formula  symmetry  system  method  cell volume per atom [Å³/atom]
NaBrF  I4/mmm  P = 3 GPa  DFT (LDA)  16.6